First-principles data

Compound, Space group, Case, Method, Result
TiTaCo3Cu, R3m, "neutral Ti vacancy, 24-atom cell", DFT-HSE06, average DOS within approximately ±0.4 eV of the Fermi level 0.520 states/eV per atom; spin polarisation of the electronic states near the Fermi level 3.28 %; net spin magnetization integrated over the cell 13.98 μB; largest single-site spin moment (m_max) 1.964 μB
ScTiO, P4/nmm, "(110) surface, 8.9 Å film", DFT-r2SCAN, nearest-neighbor distance averaged over all atoms 2.144 Å; slab thickness between the outermost nuclei 6.725 Å; shortest interatomic distance 2.070 Å
Ca4PAsBr2, "P2/m, #10", "neutral missing calcium atom (V_Ca) (next to 1 As, 3 Br and 2 P), 32-atom cell", DD-PBE0, theoretical widest gap in the density of states around EF 1.388 eV; theoretical gap between the highest occupied and lowest unoccupied levels 1.034 eV; net spin magnetization integrated over the cell 2 μB; largest single-site spin moment (m_max) 0.230 μB
CoPtPdNi, "I-4m2, #119", -, PET-OMat-S (machine-learned potential), volume per atom 13 A^3/atom